DFT results

Calculations on ordered VSe0.5Te1.5 in P3m1 with PW91 yield a magnetic moment per atom of 0.29 Bohr magnetons per atom. With PBEsol, we obtain for GdCuSn in P6_3mc (+1% uniaxial strain along [1-100]) a magnetic moment per atom of 2.37 Bohr magnetons per atom.